Calculated properties

[RPBE-D3//r2SCAN+rVV10] HfCl4 on an amorphous SiO2 film surface with [OH] = 4.1 nm⁻², coverage 0.69 per nm², intact (remark: the same calculation in r2SCAN+rVV10 missed its lab check; distant slab atoms move, so it may depend on the cell's size; one small patch, and a learned potential made the glass; the surface is metastable, as it has a lower form): adsorption energy, defined as E(adsorbate/surface) − E(surface) − E(free adsorbate) = -0.92 eV
[RPA+rSE@PBEsol//r2SCAN+rVV10] SiH4 on a Si(100)-(2×1) slab whose dimer atoms each carry one Br, coverage 0.85 per nm², intact (remark: not checked against measurements): adsorption energy, defined as E(adsorbate/surface) − E(surface) − E(free adsorbate) = -0.15 eV